Crystal, System, Method, Remark, Result
tin on the zinc site near the interface of a-Al2O3 on a-InGaZn4O7, "a-InGaZn4O7 side of interface 1, d = 0.3 Å", HSE06, one site in one model; one charge is only metastable; the glass itself may hold the carrier; this method missed its lab check, "ε(+2/+1) − E_VBM, a-InGaZn4O7 2.83 eV; ε(+2/0) − E_VBM, a-InGaZn4O7 2.55 eV"
an O vacancy with added H near the interface of amorphous HfO2 on amorphous InGaZn4O7, 0.9 Å into the amorphous InGaZn4O7 from interface 2, HSE06, one site in one model; one charge is only metastable; the glass itself may hold the carrier; the passivant doesn't stay bonded at the defect; a nearby site is lower; a lower state of another sort isn't counted; includes a wider rearrangement of the stack; this method missed its lab check, "ε(+2/+1) − E_VBM, a-InGaZn4O7 2.72 eV"